We ran r2SCAN+rVV10 shifted to the HSE06 gap on orthorhombic As<sub>2</sub>BaZn<sub>2</sub> (Fddd) and found that its computed absorption onset energy minus bandgap is 0.92 eV, its absorption threshold for vertical transitions at α = 10 μm⁻¹ is 1.98 eV, its α<sub>dir</sub>(589 nm) is 19 per μm and its ideal PCE at 0.5 μm absorber thickness (direct transitions only) is 13.7 %.
We ran r2SCAN+rVV10 shifted to the HSE06 gap on BaCdBiF (P4/nmm) and found that its computed absorption onset energy minus bandgap is 0.77 eV, its absorption threshold for vertical transitions at α = 10 μm⁻¹ is 2.31 eV, its α<sub>dir</sub>(589 nm) is 4.2 per μm and its ideal PCE at 0.5 μm absorber thickness (direct transitions only) is 11.8 %.
When PtRhF6 (P-1) is calculated with r2SCAN shifted to the HSE06 gap, the computed absorption onset energy minus bandgap is 0.18 eV, the absorption threshold for vertical transitions at α = 10 μm⁻¹ is 3.07 eV, the α<sub>dir</sub>(589 nm) is 0.00 per μm and the ideal PCE at 0.5 μm absorber thickness (direct transitions only) is 13.6 %.
We ran r2SCAN shifted to the HSE06 gap on monoclinic C<sub>3</sub>K<sub>2</sub>N<sub>4</sub>O<sub>5</sub> (P2<sub>1</sub>/c) and found that its computed absorption onset energy minus bandgap is 0.00 eV, its absorption threshold for vertical transitions at α = 10 μm⁻¹ is 2.68 eV, its α<sub>dir</sub>(589 nm) is 0.00 per μm and its ideal PCE at 0.5 μm absorber thickness (direct transitions only) is 9.4 %.
When monoclinic Ba<sub>16</sub>O<sub>37</sub>Re<sub>6</sub> (C2/m) is calculated with r2SCAN shifted to the HSE06 gap, the computed absorption onset energy minus bandgap is 0.70 eV, the absorption threshold for vertical transitions at α = 10 μm⁻¹ is 3.92 eV, the α<sub>dir</sub>(589 nm) is 0.00 per μm and the ideal PCE at 0.5 μm absorber thickness (direct transitions only) is 2.1 %.
When trigonal mercury(II) oxide (HgO) (P3<sub>2</sub>21) is calculated with r2SCAN+rVV10 shifted to the HSE06 gap, the computed absorption onset energy minus bandgap is 0.33 eV, the absorption threshold for vertical transitions at α = 10 μm⁻¹ is 3.66 eV, the α<sub>dir</sub>(589 nm) is 0.00 per μm and the ideal PCE at 0.5 μm absorber thickness (direct transitions only) is 7.6 %.
When monoclinic Se<sub>6</sub>TiZr<sub>2</sub> (C2/m) is calculated with r2SCAN+rVV10 shifted to the HSE06 gap, the computed absorption onset energy minus bandgap is 0.41 eV, the absorption threshold for vertical transitions at α = 10 μm⁻¹ is 1.49 eV, the α<sub>dir</sub>(589 nm) is 42 per μm and the ideal PCE at 0.5 μm absorber thickness (direct transitions only) is 15.9 %.
When monoclinic AgNb<sub>2</sub>O<sub>6</sub> (P2<sub>1</sub>/c) is calculated with r2SCAN shifted to the HSE06 gap, the computed absorption onset energy minus bandgap is 0.02 eV, the absorption threshold for vertical transitions at α = 10 μm⁻¹ is 1.96 eV, the α<sub>dir</sub>(589 nm) is 77 per μm and the ideal PCE at 0.5 μm absorber thickness (direct transitions only) is 23.7 %.
We ran r2SCAN shifted to the HSE06 gap with spin–orbit coupling on Ge4TeSe3 (R3m) and found that its computed absorption onset energy minus bandgap is 0.17 eV, its absorption threshold for vertical transitions at α = 10 μm⁻¹ is 1.07 eV, its α<sub>dir</sub>(589 nm) is 69 per μm and its ideal PCE at 0.5 μm absorber thickness (direct transitions only) is 3.0 %.
When monoclinic BaCuNpSe<sub>3</sub> (P2<sub>1</sub>/m) is calculated with r2SCAN+rVV10 shifted to the HSE06 gap, the computed absorption onset energy minus bandgap is 0.28 eV, the absorption threshold for vertical transitions at α = 10 μm⁻¹ is 2.36 eV, the α<sub>dir</sub>(589 nm) is 5.2 per μm and the ideal PCE at 0.5 μm absorber thickness (direct transitions only) is 23.3 %.
We ran r2SCAN+U shifted to the HSE06 gap on orthorhombic CuMg<sub>14</sub>NiO<sub>16</sub> (Pmmm) and found that its computed absorption onset energy minus bandgap is 0.00 eV, its absorption threshold for vertical transitions at α = 10 μm⁻¹ is 2.78 eV, its α<sub>dir</sub>(589 nm) is 0.00 per μm and its ideal PCE at 0.5 μm absorber thickness (direct transitions only) is 7.8 %.
When Y4NiMn3O12 (P-1) is calculated with r2SCAN+U shifted to the HSE06 gap, the computed absorption onset energy minus bandgap is 0.17 eV, the absorption threshold for vertical transitions at α = 10 μm⁻¹ is 2.20 eV, the α<sub>dir</sub>(589 nm) is 9.2 per μm and the ideal PCE at 0.5 μm absorber thickness (direct transitions only) is 23.3 %.